Computed values

Formula	Case	Functional	Remark	Core-level Ru 3d5/2 binding energy (from the Fermi level, calibrated to one measured line) [eV]	Core-level Ru 3d5/2 binding-energy shift (relative to the substrate's own line) [eV]
clean Ru(0001)	surface Ru atom (bonded to 9 Ru, and to 2 C of the adsorbate; 0.1 Å above the adsorbate-free surface's top heavy atom) beside the adsorbed product of the step Pt(MeCp)Me3 → C9H15Pt* + H* (Pt(MeCp)Me3 dissociates at a C-H bond of the ring's methyl), coverage 0.99 per nm²	RPBE ΔSCF on r2SCAN+rVV10 geometries	its lab check passed, but had no case like this; the product may have lower forms	279.68	-0.32